According to r²SCAN, an O atom (bonded to 2 In and 1 Ga; to 1 In, 1 Ga and 1 Zn without the defect; 3.63 Å from the defect) at an O vacancy (charge +2; the missing O was bonded to 2 In and 1 Ga; nearest metals Ga at 2.0 Å, In at 2.4 Å, Zn at 2.8 Å, Ga at 2.8 Å and In at 2.8 Å) in low-density amorphous InGaZnO4 (4.75 g/cm³) (remark: not checked against measurements; a learned potential made the glass; includes a lasting rearrangement of the glass; without the cell's charged background, about 0.2 eV higher per unit of positive charge; with the core hole its sign may differ) has an initial-state O 1s binding-energy shift (relative to its element's mean in the defect-free film) of -0.40 eV and an initial-state O 1s binding-energy shift (relative to the same atom without the defect) of -0.42 eV.

According to r²SCAN, an O atom (bonded to 1 In and 2 Ga; 2.74 Å from the defect) at an O vacancy holding two H (charge +2; as one H on metal and a hydroxyl; the missing O was bonded to 1 In and 2 Ga; nearest metals In at 1.8 Å, Ga at 1.8 Å, Ga at 2.7 Å, Ga at 2.9 Å and Ga at 3.5 Å) in non-crystalline In-Ga oxide of metal composition In:Ga = 3:1 (remark: not checked against measurements; a learned potential made the glass; without the cell's charged background, about 0.2 eV higher per unit of positive charge; with the core hole its sign may differ) has an initial-state O 1s binding-energy shift (relative to its element's mean in the defect-free film) of 0.39 eV and an initial-state O 1s binding-energy shift (relative to the same atom without the defect) of 0.27 eV.